F-terminated amorphous SiO₂ (4.1 F nm⁻²), reaction aniline → NHPh* + H* (by N-H scission, opening one of the surface's Si-O bonds), cell footprint 1.45 nm² by optB88-vdW//r²SCAN+rVV10 (remark: r2SCAN+rVV10 missed its lab check on barriers; one patch of a glass that a learned potential made; the slab has a lower form) => activation barrier from the adsorbed state 1.33 eV, energy of the transition state with respect to the separated reactants 0.45 eV